Simulation summary

compound  symmetry  case  functional  remark  result
Y₂Sc₃N₅  C2/m, No. 12  -  PET-MAD-S 1.6 (machine-learned potential)  -  lowest optical phonon at the zone centre (negative if imaginary) 148.8 cm⁻¹
Li₆CdO₄  P4₂/nmc, No. 137  -  PBE  -  elastic constant C13 41.77 GPa; elastic constant C33 150.8 GPa; elastic constant C44 20.67 GPa; Poisson's ratio (Hill average) 0.322; longitudinal speed of sound in a polycrystal 6.098 km/s; transverse speed of sound in a polycrystal 3.127 km/s
VCr₃Si₄  R3, No. 146  +2.4% biaxial strain in the (0001) plane, other dimensions held  PBEsol  -  mean distance to the nearest neighbour 2.340 Å; shortest distance from Si to its first shell of neighbours 2.323 Å; longest distance from Si to its first shell of neighbours 2.919 Å
TaNbC2  P-6  +2.4% biaxial strain in the (0001) plane, other dimensions held  PBEsol  -  density of states within about 0.4 eV of the Fermi level 0.558 states/eV per atom; energy relative to the unstrained cell 22.91 meV/atom; mean in-plane stress, positive in tension 12.16 GPa
Ga₃As₂Sb  I-4m2, No. 119  -  revTPSS  -  calculated smallest direct gap 0.179 eV
C54 TiSi₂  -  at 16 GPa  PBEsol  -  density of states within about 0.2 eV of the Fermi level 0.340 states/eV per atom
ordered Ge₁.₅Si₁.₅N₄  R3, No. 146  -4.5% biaxial strain in the (0001) plane  MACE-MPA-0+D3(BJ) (machine-learned potential)  -  energy relative to the unstrained cell 68.01 meV/atom; mean in-plane stress, positive in tension -23.56 GPa
PtOTe  P3m1, No. 156  -  rev-vdW-DF2  without LO-TO splitting  highest zone-center phonon 293 cm-1
ordered Sc₀.₂₅Ga₀.₂₅Al₀.₅N  Cm, No. 8  at 10 GPa  PBE  -  longest distance from Al to its first shell of neighbours 1.940 Å; change in volume -5.202 %
Zr₂V₃Mn  R-3m, No. 166  -  MACE-MPA-0 (machine-learned potential)  -  lowest optical phonon at the zone centre (negative if imaginary) 124.4 cm⁻¹
ordered Mg₀.₂₅Cd₀.₅Zn₀.₂₅O  Pm, No. 6  +5.4% shear strain between [100] and [010]  GW (G0W0 from PBE)  -  calculated smallest direct gap 1.291 eV
Ni₄TiSiO₈  F-43m, No. 216  -  SevenNet-l3i5 (machine-learned potential)  -  volume 10.1 Å³/atom